Computed values

According to HISS, three-coordinated Si defect (2 × Si, 1 × O neighbors) near the interface of Si(001) with HfSiO4 (0.7 Å into the Si from interface 1, the upper (001) face of Si against HfSiO4, total charge 0, reaction: among the atoms of Si• + HCl, a step that breaks O-Hf and O-H and forms Si-H and Si-Cl) (remark: one path at one site in one model; the start was held apart, and is no minimum; not checked against measurements) has an energy of the initial state relative to the neutral dangling bond alone and HCl in the gas of 0.82 eV.